r2SCAN+rVV10 gives TiNbS4 (P63/mmc) a spin polarization P of the electric current (P < 0 for minority spin) of 0.00 %, a root-mean-square Fermi speed ⟨v_F²⟩^(1/2) of 2.07 10⁵ m/s, a minimum plasma frequency over all directions of 0.07 eV, a resistivity–mean free path product of 290.8 10⁻¹⁶ Ω m², a ρλ along the best axis of 197.4 10⁻¹⁶ Ω m² and a plasma frequency along the a axis of 0.87 eV.
r²SCAN gives cubic PdAuAl2 (No. 225) a spin polarization P of the electric current (P < 0 for minority spin) of 0.00 %, a minimum plasma frequency over all directions of 7.75 eV, a maximum plasma frequency over all directions of 7.75 eV, a resistivity–mean free path product of 10.7 10⁻¹⁶ Ω m², a ρλ along the best axis of 10.7 10⁻¹⁶ Ω m² and a ρ0λ along the worst transport axis of 10.7 10⁻¹⁶ Ω m².